First-principles data

Calculations on MgAl2GeN4 (space group Pmn21) (temperature: 300) with DFT-r2SCAN yield a lattice thermal conductivity in its best direction at 300 K by the Boltzmann equation in r2SCAN of 91.76 W/(m K), a mean lattice thermal conductivity with one isotope of each element at 300 K by the Boltzmann equation in r2SCAN of 97.18 W/(m K), a share of the heat-carrying phonons' scattering that is by four-phonon collisions at 300 K by the Boltzmann equation in r2SCAN of 1.6 %, a free path beyond which half of the heat is carried at 300 K by the Boltzmann equation in r2SCAN of 349.2 nm, a lattice thermal conductivity along a at 300 K by the Boltzmann equation in r2SCAN of 90.31 W/(m K) and a lattice thermal conductivity along b at 300 K by the Boltzmann equation in r2SCAN of 83.68 W/(m K).
With DFT-r2SCAN, we obtain for Cu2SiSe3 (space group Cc) a lattice thermal conductivity in its best direction at 300 K by the Boltzmann equation in r2SCAN of 3.87 W/(m K).
With DFT-r2SCAN, we obtain for ScAsS (space group P21/m) (temperature: 300) (remark: without scattering by electrons; metallic, and in good metals electrons carry most of the heat; the lattice part leaves out scattering by electrons, so may be too high) a lattice thermal conductivity in its best direction at 300 K by the Boltzmann equation in r2SCAN of 11.69 W/(m K), a mean lattice thermal conductivity with one isotope of each element at 300 K by the Boltzmann equation in r2SCAN of 8.79 W/(m K), a lattice thermal conductivity along a at 300 K by the Boltzmann equation in r2SCAN of 10.92 W/(m K), a lattice thermal conductivity along b at 300 K by the Boltzmann equation in r2SCAN of 11.69 W/(m K) and a lattice thermal conductivity along c at 300 K by the Boltzmann equation in r2SCAN of 3.68 W/(m K).
Calculations on HgSnTeO6 (space group P-31c) with DFT-r2SCAN yield a lattice thermal conductivity in its best direction at 300 K by the Boltzmann equation in r2SCAN of 5.26 W/(m K) and a rise in the lattice thermal conductivity in r2SCAN at 300 K with one isotope of each element of 0.99 %.
Calculations on strontium zirconium selenide (space group Pnma) with DFT-r2SCAN yield a lattice thermal conductivity in its best direction at 300 K by the Boltzmann equation in r2SCAN of 2.47 W/(m K).
Calculations on GdMgGaO4 (space group Pnma) (temperature: 300) with DFT-r2SCAN (remark: without scattering by spins) yield a lattice thermal conductivity in its best direction at 300 K by the Boltzmann equation in r2SCAN of 6.72 W/(m K), a mean lattice thermal conductivity with one isotope of each element at 300 K by the Boltzmann equation in r2SCAN of 4.75 W/(m K), a lattice thermal conductivity along a at 300 K by the Boltzmann equation in r2SCAN of 4.14 W/(m K), a lattice thermal conductivity along b at 300 K by the Boltzmann equation in r2SCAN of 6.72 W/(m K) and a lattice thermal conductivity along c at 300 K by the Boltzmann equation in r2SCAN of 3.25 W/(m K).
With DFT-r2SCAN, we obtain for SnGe2Si (space group I-42d) a lattice thermal conductivity in its best direction at 300 K by the Boltzmann equation in r2SCAN of 30.49 W/(m K).
Calculations on Cu3AsSe2S2 (space group Pmn21) (temperature: 300) with DFT-r2SCAN (remark: without scattering by electrons) yield a lattice thermal conductivity in its best direction at 300 K by the Boltzmann equation in r2SCAN of 4.19 W/(m K), a mean lattice thermal conductivity with one isotope of each element at 300 K by the Boltzmann equation in r2SCAN of 3.84 W/(m K), a lattice thermal conductivity along a at 300 K by the Boltzmann equation in r2SCAN of 3.83 W/(m K), a lattice thermal conductivity along b at 300 K by the Boltzmann equation in r2SCAN of 3.43 W/(m K) and a lattice thermal conductivity along c at 300 K by the Boltzmann equation in r2SCAN of 4.19 W/(m K).
Calculations on BaCu2GeS4 (space group P3121) with DFT-r2SCAN yield a lattice thermal conductivity in its best direction at 300 K by the Boltzmann equation in r2SCAN of 1.86 W/(m K).
With DFT-r2SCAN, we obtain for Zn3Te2Se (space group Imm2) (temperature: 300) a lattice thermal conductivity in its best direction at 300 K by the Boltzmann equation in r2SCAN of 11.97 W/(m K), a mean lattice thermal conductivity with one isotope of each element at 300 K by the Boltzmann equation in r2SCAN of 11.92 W/(m K), a share of the heat-carrying phonons' scattering that is by four-phonon collisions at 300 K by the Boltzmann equation in r2SCAN of 14.2 %, a free path beyond which half of the heat is carried at 300 K by the Boltzmann equation in r2SCAN of 120.8 nm, a lattice thermal conductivity along a at 300 K by the Boltzmann equation in r2SCAN of 11.97 W/(m K) and a lattice thermal conductivity along b at 300 K by the Boltzmann equation in r2SCAN of 11.17 W/(m K).
Calculations on PKU-5 (Al4B6O15) with DFT-r2SCAN yield a lattice thermal conductivity in its best direction at 300 K by the Boltzmann equation in r2SCAN of 23.90 W/(m K).
With r²SCAN+rVV10, we obtain for chalcopyrite CdSnP2 (space group I-42d) a lattice thermal conductivity in its best direction at 300 K by the Boltzmann equation in r2SCAN of 17.03 W/(m K) and a rise in the lattice thermal conductivity in r2SCAN with dispersion forces at 300 K with one isotope of each element of 4.56 %.
With r²SCAN+rVV10, we obtain for In2GeTe (space group I-42d) a lattice thermal conductivity in its best direction at 300 K by the Boltzmann equation in r2SCAN of 5.61 W/(m K).
Calculations on Th2N2S (space group P-3m1) with DFT-r2SCAN yield a lattice thermal conductivity in its best direction at 300 K by the Boltzmann equation in r2SCAN of 20.27 W/(m K).
With DFT-r2SCAN, we obtain for In4Sb2S9 (space group P-3c1) a lattice thermal conductivity in its best direction at 300 K by the Boltzmann equation in r2SCAN of 1.36 W/(m K).
With DFT-r2SCAN, we obtain for Cu2WO4 (space group P-1) a lattice thermal conductivity in its best direction at 300 K by the Boltzmann equation in r2SCAN of 1.68 W/(m K).